Calculated properties

According to harmonic transition-state theory on optB88-vdW//rev-vdW-DF2, the reaction Ni(iPr-dad)2* → Ni(iPr-dad)* + iPr-dad* on Ni/Si-terminated NiSi(111) precovered with 3.9 I per nm² (1.54 nm² cell, iPr-dad: 1,4-diisopropyl-1,4-diazabutadiene) (remark: the same calculation in rev-vdW-DF2 missed its lab check on clean surfaces' barriers; a lower path may have been missed; may be too fast, as any rise to the separated fragments isn't counted) has a log10 of the forward rate constant in s⁻¹ (200 °C) of 3.7, a log10 of the forward rate constant in s⁻¹ (300 °C) of 5.2 and a log10 of the forward rate constant in s⁻¹ (400 °C) of 6.3.
At the r2SCAN+rVV10 on rev-vdW-DF2 geometries level, an ordered monolayer of the alkyne C8H6 (R-C≡CH → RCC* + ½ H2, R = phenyl) on unmodified platinum (111) (3.75 molecules per nm², 1 per cell) (remark: not checked against measurements) shows a reaction energy per molecule (from the uncoated surface and the gas, negative if favourable) of -2.01 eV and a work function of the uncoated surface of 5.85 eV.